Simulation summary

Fe substituting for Mo (site 2 of 2) in Zn3Mo2O9 in P21/m (1 in 4) was studied in r²SCAN, where its net spin moment of the cell equals 2 μB and its largest spin moment on one atom equals 1.352 μB. V<sub>Al</sub>[0] in GaAlBN<sub>3</sub> in P2<sub>1</sub> (cell size N<sub>atoms</sub> = 36) was studied in MS1, where its net spin moment of the cell equals 3 μB and its largest spin moment on one atom equals 0.526 μB. Within PBEsol, In<sub>Cd</sub> (site 3 of 6) in Cd<sub>3</sub>SSe<sub>2</sub> in P3m1 (1/18 substitution) (remark: doubtful) is found to have a net spin moment of the cell of 0.341 μB and a largest spin moment on one atom of 0.022 μB. Within r²SCAN+rVV10, Cu<sub>Mg</sub> (site 2 of 2) in Mg<sub>2</sub>SiO<sub>4</sub> in P-3m1 (1/12 substitution) is found to have a net spin moment of the cell of 1 μB and a largest spin moment on one atom of 0.697 μB. V<sub>Cs</sub>[0] (13-fold site) in Cs<sub>3</sub>Na<sub>3</sub>As<sub>2</sub> in R-3m (cell size N<sub>atoms</sub> = 32) was studied in LDA (remark: doubtful: the moment doesn't fit the electron count, so bands are partly filled on this k-mesh), where its net spin moment of the cell equals 0.785 μB and its largest spin moment on one atom equals 0.062 μB. Bi substituting for S (site 3 of 3) in AgCd2GaS4 in Pmn21 (1 in 16) was studied in optB86b-vdW, where its net spin moment of the cell equals 0.998 μB. Within r²SCAN+rVV10, Co<sub>Si</sub> in SiN<sub>2</sub> in Pa-3 (1/16 substitution) is found to have a net spin moment of the cell of 1 μB and a largest spin moment on one atom of 0.799 μB. Within PBEsol, Er substituting for Ca in CaGeO3 perovskite in Pnma (1 in 8) (remark: doubtful) is found to have a net spin moment of the cell of 2.741 μB and a largest spin moment on one atom of 2.627 μB.